Simulation summary

* Al_3 cluster adsorbed on the α-cristobalite SiO$_{2}$(101) surface at a coverage of 4.9 single silanols/nm², unreacted with the surface: rev-vdW-DF2 (remark: the same calculation in r2SCAN+rVV10 missed its lab check; may include a change of the surface itself; rests on an intact structure that is metastable against reacting with the surface) energy of the heaped or upright form less the flat-lying form -0.22 eV
* cluster of 5 Ir atoms on freestanding single-layer MoS$_{2}$ with one S vacancy per 16 top-layer S sites, unreacted with the surface: rev-vdW-DF2 (remark: the same calculation in r2SCAN+rVV10 missed its lab check; rests on an intact structure that is metastable against reacting with the surface) energy of the heaped or upright form less the flat-lying form -1.84 eV
* Cu 3-atom cluster supported on TiN(111) with a complete F layer occupying the next layer of N sites, unreacted with the surface: r²SCAN+rVV10 (remark: this method missed its lab check; an idealized termination) energy of the heaped or upright form less the flat-lying form -0.40 eV
* 4-atom Cu cluster on H-passivated Si(110) with one H per surface Si atom, unreacted with the surface: rev-vdW-DF2 (remark: the same calculation in r2SCAN+rVV10 missed its lab check; rests on an intact structure that is metastable against reacting with the surface) energy of the heaped or upright form less the flat-lying form -0.27 eV
* Ti_6/c-TaN(100) (clean surface, distorted cubic substrate), unreacted with the surface: RPBE (remark: the same calculation in r2SCAN+rVV10 missed its lab check; a larger cell may hold a lower, longer shape; rests on an intact structure that is metastable against reacting with the surface; a soft, vacancy-free slab, unlike the real crystal) energy of the heaped or upright form less the flat-lying form 0.89 eV
* a 6-atom Ru cluster on Rh(111), unreacted with the surface: r²SCAN+rVV10 (remark: this method missed its lab check; the slab's magnetism may be an artefact; its magnetic state differs between methods) energy of the heaped or upright form less the flat-lying form 0.66 eV
* antimony cluster containing 6 atoms, supported on ruthenium(0001), unreacted with the surface: RPBE (remark: the same calculation in r2SCAN+rVV10 missed its lab check; a larger cell may hold a lower, longer shape) energy of the heaped or upright form less the flat-lying form 2.74 eV
* a 6-atom Ti cluster on W(110), unreacted with the surface: r²SCAN+rVV10 (remark: this method missed its lab check) energy of the heaped or upright form less the flat-lying form 2.23 eV